DFT results

According to TASK on r2SCAN geometries, Zn2SnO4 (P4122) with Ti on 12.5% of the Sn sites (1.5×10²¹ cm⁻³) (periodic array of neutral dopants, at the undoped r2SCAN lattice, no spin-orbit coupling) (remark: not checked against measurements) has a number of free carriers per dopant atom in the host bands of 0.00.
According to HSE06, a vacancy of Ti in anatase TiO2 (space group I41/amd) (net spin 2 μB at charge 0 and 1 μB at charge -1, in a metastable form at charge -1) (remark: one charge is never the lowest (negative U); the host also self-traps holes; from an extrapolated curve; such barriers missed their lab check, and real ones can be far lower) has a classical hole trapping barrier from configuration-coordinate potential energy curves, defect charge -1 before capture of 0.08 eV and a hole capture barrier from Marcus theory (initial charge state -1) of 0.03 eV.